Simulation summary

Crystal & System & Theory & Remark & log10 of the reverse rate constant in s⁻¹ at 250 °C \\
\hline
bare TiN(100) & reaction Ru(tmm)(CO)3 → Ru(tmm)(CO)2* + CO* (Ru(tmm)(CO)3 = tricarbonyl(trimethylenemethane)ruthenium) at a full inhibitor layer of 1,3-dimethylimidazol-2-ylidene (bound by IMe → C5H7N2* + ½ H2; 3.4 per nm²), 1.78 nm² cell, gas at 10 Pa & transition-state theory on optB88-vdW//r2SCAN+rVV10 & not checked against measurements; a product has no bond to the surface, and might desorb; an unconfirmed saddle; its electronic state is in doubt; with estimated vibrations & 5.3 \\
bare Cu(111) slab & reaction [C5H7O2]* + AlMe2(OiPr) → Me* + [C5H7O2]AlMe(OiPr)* (AlMe2(OiPr) = isopropoxodimethylaluminium) at a full inhibitor layer of acetylacetone (enol) (bound by Hacac → C5H7O2* + ½ H2; 2.7 per nm²), 1.48 nm² cell, gas at 10 Pa & transition-state theory on r2SCAN+rVV10 & not checked against measurements; a product has no bond to the surface, and might desorb; from a constrained structure, not a true saddle; with estimated vibrations & 0.4 \\
bare Ru(0001) slab & reaction Hf(NMe2)4 → C8H23HfN4* + H* (by C-H scission; Hf(NMe2)4 = tetrakis(dimethylamido)hafnium) at a full inhibitor layer of 1,3-diisopropylimidazol-2-ylidene (bound by IiPr → C9H15N2* + ½ H2; 1.9 per nm²), 1.57 nm² cell, gas at 10 Pa & transition-state theory on rev-vdW-DF2//r2SCAN+rVV10 & not checked against measurements; a product has no bond to the surface, and might desorb; with estimated vibrations & 6.6 \\
bare W(110) slab & reaction C4H12NSi* → CH3* + C3H9NSi* at a full inhibitor layer of bis(dimethylamino)dimethylsilane (bound by SiMe2(NMe2)2 → SiC4H12N* + C2H6N*; 1.3 per nm²), 1.48 nm² cell & transition-state theory on r2SCAN+rVV10 & this method missed its lab check on layers' densities and losses; the products may lie far above their lowest places; with estimated vibrations & 10.5 \\